{"formula": "Ti8FeCo2", "sg": "C2/m", "xc": "DFT (r2SCAN)", "net magnetic moment μ [Bohr magnetons per atom]": 0.0}
{"formula": "Ca2RhPt3Al4", "sg": "P-4m2", "xc": "DFT (r2SCAN)", "unscreened free-carrier plasma energy ħω_p [eV]": 4.36, "smallest principal Drude plasma energy ħω_p [eV]": 3.84, "lowest volume plasmon energy Ep [eV]": 14.91, "localised surface plasmon Q factor (−ε1/ε2) for 633 nm light": 0.63, "solar absorptivity of the opaque material [%]": 34, "T_vis of a 10 nm film [%]": 30}
{"formula": "MoFe4", "sg": "I4/mmm", "xc": "DFT (r2SCAN)", "formation energy [eV atom⁻¹]": 0.1}
{"formula": "C21H14N2O", "sg": "P21", "xc": "r²SCAN+rVV10", "oxygen electric field gradient (Vzz) [×10²¹ V/m²]": -13.2, "quadrupole asymmetry parameter for oxygen": 0.73, "abs(CQ) for O [MHz]": 8.17, "maximum oxygen nuclear quadrupole resonance (NQR) frequency [MHz]": 2.26}
{"formula": "Pb2ScPaS6", "sg": "R3", "xc": "r²SCAN+rVV10", "electron DOS mass mde [m_0]": 14, "effective density of states in the conduction band at 300 K [per cm³]": 1.3e+21, "energy distance from the lowest conduction band to the next [eV]": 0.10, "hole mass [m_0]": 2.1, "DOS effective mass m*_DOS (holes) [m_0]": 4.6, "NV (300 K) [per cm³]": 2.5e+20}
{"formula": "La5Ga2Bi2", "sg": "Cmce", "xc": "r²SCAN+rVV10", "mean Bader charge on lanthanum atoms [e]": 1.32, "mean Bader charge on gallium atoms [e]": -1.68, "mean Bader charge on bismuth atoms [e]": -1.61}
{"formula": "Ho2GeI2", "sg": "R-3m", "xc": "r²SCAN+rVV10", "energy separation ΔE to the next valence band [eV]": 0.00}
{"formula": "tristrontium aluminate", "sg": "I4/mmm", "xc": "DFT (r2SCAN)", "electron DOS mass mde [m_0]": 0.69, "effective density of states in the conduction band at 300 K [per cm³]": 1.4e+19, "energy distance from the lowest conduction band to the next [eV]": 1.66, "hole mass [m_0]": 1.1, "DOS effective mass m*_DOS (holes) [m_0]": 2.2, "NV (300 K) [per cm³]": 8.1e+19}
{"formula": "ZrPtAg", "sg": "I4mm", "xc": "DFT (r2SCAN)", "energy width ΔE of the hyperbolic window [eV]": 0.00, "absorptive part ε2 of the interband dielectric function averaged from 800 to 2500 nm": 9.3}
{"formula": "HfZr2C3", "sg": "P-3m1", "xc": "DFT (r2SCAN)", "unscreened free-carrier plasma energy ħω_p [eV]": 3.39, "lowest volume plasmon energy Ep [eV]": 16.25, "solar absorptivity of the opaque material [%]": 52, "T_vis of a 10 nm film [%]": 32, "energy width ΔE of the hyperbolic window [eV]": 0.00, "absorptive part ε2 of the interband dielectric function averaged from 800 to 2500 nm": 25}
{"formula": "Sr3Au4Zn7", "sg": "C2/m", "xc": "DFT (r2SCAN)", "imaginary part of the dielectric constant due to interband transitions at 0.5 eV": 97, "imaginary part of the dielectric constant due to interband transitions at 0.75 eV": 54, "imaginary part of the dielectric constant due to interband transitions at 1 eV": 45, "imaginary part of the dielectric constant due to interband transitions at 1.25 eV": 34, "imaginary part of the dielectric constant due to interband transitions at 1.5 eV": 26, "imaginary part of the dielectric constant due to interband transitions at 2 eV": 14}
{"formula": "Zr2Mn3Ga", "sg": "R-3m", "xc": "DFT (r2SCAN)", "shear elastic modulus [GPa]": 76.1, "modulus of elasticity [GPa]": 179, "Poisson's ratio": 0.18, "density ρ [g cm⁻³]": 6.86, "hydrostatic bulk modulus [GPa]": 91.9, "universal anisotropy index A^U": 0.05}
{"formula": "C10H12Br4N2Pb", "sg": "C2/m", "xc": "r²SCAN+rVV10", "electron band mass [m_0]": 6.90}
{"formula": "CeIn2GaI6", "sg": "R3", "xc": "r²SCAN+U", "Ce magnetic moment [Bohr magnetons]": 1.03}
{"formula": "RbNaO", "sg": "P4/nmm", "xc": "DFT (r2SCAN)", "ab-plane effective electron mass [m_0]": 0.35, "electron m* (∥ c) [m_0]": 0.36}
{"formula": "Ca2Cu4Ga5", "sg": "Immm", "xc": "DFT (r2SCAN)", "average QTAIM atomic volume of Ca [Å^3]": 13.7, "average QTAIM atomic volume of Cu [Å^3]": 16.5, "average QTAIM atomic volume of Ga [Å^3]": 19.6}
{"formula": "Mg4Zr", "sg": "I4/mmm", "xc": "DFT (r2SCAN)", "Zr 4d projected DOS at the Fermi level (states/eV per Zr atom)": 1.36}
{"formula": "CuNbS2", "sg": "P6_3/mmc", "xc": "DFT (r2SCAN)", "rate of change of the band gap with pressure [meV/GPa]": -23.4, "theoretical band-gap deformation potential dE_g/d ln V [eV]": 2.32, "theoretical direct band gap deformation potential ∂Eg,dir/∂ln V [eV]": -0.10, "hydrostatic bulk modulus [GPa]": 99.3}
{"formula": "Ti6NiC4", "sg": "Cmcm", "xc": "DFT (r2SCAN)", "resistivity × MFP, worst axis [×10⁻¹⁶ Ω m²]": 56.4}
{"formula": "C9H8INO2S", "sg": "P-1", "xc": "r²SCAN+rVV10", "nitrogen electric field gradient (Vzz) [×10²¹ V/m²]": -7.76, "quadrupole asymmetry parameter for nitrogen": 0.25, "abs(CQ) for N [MHz]": 3.83, "maximum nitrogen nuclear quadrupole resonance (NQR) frequency [MHz]": 3.11, "sulfur electric field gradient (Vzz) [×10²¹ V/m²]": 16.7, "quadrupole asymmetry parameter for sulfur": 0.44}
{"formula": "CsRu(PO4)2", "sg": "R-3", "xc": "hybrid DFT (HSE06)", "theoretical bandgap [eV]": 2.0}
{"formula": "GeF3", "sg": "P4_2/mcm", "xc": "DFT (r2SCAN)", "average QTAIM atomic volume of Ge [Å^3]": 9.9, "average QTAIM atomic volume of F [Å^3]": 12.7}
{"formula": "YNbN2", "sg": "Pnma", "xc": "DFT (r2SCAN)", "formation energy [eV atom⁻¹]": -1.6}
{"formula": "CePt3", "sg": "Pm-3m", "xc": "DFT (r2SCAN)", "shear elastic modulus [GPa]": 69.2, "modulus of elasticity [GPa]": 185, "Poisson's ratio": 0.34, "density ρ [g cm⁻³]": 16.9, "hydrostatic bulk modulus [GPa]": 188, "universal anisotropy index A^U": 0.00}
{"formula": "Ba2PdCuAl4", "sg": "Amm2", "xc": "DFT (r2SCAN)", "400–700 nm absorption cross section per volume of a sphere in water in the small-particle limit [μm²/μm³]": 21, "700–1350 nm absorption cross section per volume of a sphere in water in the small-particle limit [μm²/μm³]": 8.1}
{"formula": "LiTi3Cl8", "sg": "Cm", "xc": "r²SCAN+U+rVV10", "DOS effective mass m*_DOS (holes) [m_0]": 10, "NV (300 K) [per cm³]": 8.2e+20, "ΔE to next VB (same spin) [eV]": 0.02}
{"formula": "dysprosium sesquisulfide", "sg": "Pnma", "xc": "DFT (r2SCAN)", "electron DOS mass mde [m_0]": 0.46, "effective density of states in the conduction band at 300 K [per cm³]": 7.7e+18, "energy distance from the lowest conduction band to the next [eV]": 0.89, "hole mass [m_0]": 0.76, "DOS effective mass m*_DOS (holes) [m_0]": 0.84, "NV (300 K) [per cm³]": 1.9e+19}
{"formula": "WCo5Ga4", "sg": "P4/mmm", "xc": "DFT (r2SCAN)", "net magnetic moment μ [Bohr magnetons per atom]": 0.0}
{"formula": "CaV4O6", "sg": "P2_1/m", "xc": "r²SCAN+U", "electron DOS mass mde [m_0]": 4.2, "effective density of states in the conduction band at 300 K [per cm³]": 2.2e+20, "CB1–CB2 separation within the CBM spin channel [eV]": 0.00, "hole mass [m_0]": 4.7, "DOS effective mass m*_DOS (holes) [m_0]": 7.2, "NV (300 K) [per cm³]": 4.9e+20}
{"formula": "Ba2PbPuO6", "sg": "Fm-3m", "xc": "hybrid DFT (HSE06)", "theoretical min. direct gap [eV]": 2.82}
{"formula": "Rb2UPuS4", "sg": "P2/m", "xc": "r²SCAN+rVV10", "U 6d projected DOS at the Fermi level (states/eV per U atom)": 0.12, "U 5f projected DOS at the Fermi level (states/eV per U atom)": 0.81, "Pu 6d projected DOS at the Fermi level (states/eV per Pu atom)": 0.047, "Pu 5f projected DOS at the Fermi level (states/eV per Pu atom)": 1.51, "S 3p projected DOS at the Fermi level (states/eV per S atom)": 0.026}
{"formula": "Pd3CuZn4", "sg": "P4/mmm", "xc": "DFT (r2SCAN)", "400–700 nm absorption cross section per volume of a sphere in water in the small-particle limit [μm²/μm³]": 28, "700–1350 nm absorption cross section per volume of a sphere in water in the small-particle limit [μm²/μm³]": 3.0}